| compound | space group | system | theory | remark | result |
|---|---|---|---|---|---|
| adsorbate-free W(110) surface | - | ordered monolayer of the phosphonic acid C18H39O3P (R-PO(OH)2 → RPO3H* + ½ H2, R = octadecyl) | BEEF-vdW on rev-vdW-DF2 geometries | this kind of calculation missed its lab check | most stable coverage by energy per molecule (among 3.54, 4.04 and 4.72) 3.54 molecules/nm² |
| copper (Cu) | Fm-3m, cubic | Mn_Cu–Si_Cu defect pair, supercell of 108 sites, pair distance 3.59 Å, ideal sites 3.57 Å apart, 4 shared host neighbours | PBEsol on rescaled r²SCAN geometries | the same calculation in r2SCAN missed its lab check on indium's pairs in Cu and Ag | pair binding energy (positive when binding is favorable) -0.005 eV |
| polar orthorhombic (Pca21) Hf0.5Zr0.5O2 with Si on 6.25% of the cation sites and Ce on 6.25% of the cation sites | - | stress-free, one quasi-random Hf14Zr14Si2Ce2O64 cell | r²SCAN+rVV10 | not checked against measurements | B_H 183 GPa; shear modulus G (VRH) 85 GPa |
| hafnium oxide (HfO2) | Pca2_1, orthorhombic | Zr(Hf)-Mg(Hf), ground-state configuration in each charge state | DD-r²SCAN | not checked against measurements | P_min (q = 0), lowest principal value of the elastic dipole tensor P_ij (P > 0 for expansion) -2.9 eV; intermediate principal elastic dipole component, charge 0 (sign convention: positive = expansive) 5.7 eV; elastic dipole tensor, max. principal value (q = 0, > 0 for expansion) 10.5 eV |
| initial TS of Nb–N bond breaking in NbO(OH)2–NHNbO(OH)2 (cluster model of oxidised NbN_x surface) by H3PO4 in aqueous solution | - | 3 further explicit waters, etchant at 1 mol/L, a path on which the metal first binds the new group; at this point: Nb-O forms | ωB97M-V/SMD//B3LYP-D4 | - | Nb-N Wiberg bond order (bond to the leaving group) 0.50; Wiberg bond index of the forming Nb–O bond 0.04 |
| (101) surface of α-cristobalite SiO2 with 4.9 Q³ silanols per nm² | - | reaction O-H* + BEt3 → O-BEt2* + C2H6 (first ligand exchange), 1.63 nm² supercell | rev-vdW-DF2//r²SCAN+rVV10 | r2SCAN+rVV10 missed its lab check on barriers | activation energy E_a measured from the adsorbed state 0.91 eV; relative energy of the TS (separated reactants = 0) 0.41 eV; back-reaction barrier from the surface-bound products 2.23 eV; overall barrier height including desorption, max(E_j − E_i) over all states i and later states j 0.91 eV |
| Al(CH3CH(CH2)CH3)2Cl adsorbed on Al/Cu-terminated θ-CuAl2(101) | - | - | optB88-vdW//rev-vdW-DF2 | the same calculation in rev-vdW-DF2 missed its lab check | adsorption energy E_ads (negative = bound) -1.66 eV; formation energy relative to Al(s), CH4(g), HCl(g) and H2(g) 2.11 eV |
| MoO2Cl2 adsorbed on GaN(10-10), with one F on each top Ga and one H on each top N | - | coverage 1.01 per nm², intact | r²SCAN+rVV10 | not checked against measurements; at best metastable, as a reacted form is lower in r2SCAN+rVV10 | adsorption energy (negative if bound) -1.10 eV |